compound, space group, case, functional, remark, theoretical band gap Eg [eV]
ordered Ge0.375Si0.625, "P3m1, #156", +5.4% shear deformation between [1-100] and [11-20], PBE0, "doubtful: the step to a band edge, which was taken from another method's bands, may not hold here", 0.9
Pb2SbTaO6, "Amm2, #38", -, HSE06@PBE, -, 1.1
SnGe2Se3, "P-3m1, #164", (0001) in-plane biaxial strain of +1%, PW91+SOC, doubtful: so small a gap may close between the k-points, 0.0
ordered Ga0.75Al0.25Sb0.125As0.875, "P3m1, #156", -, PBE, -, 0.0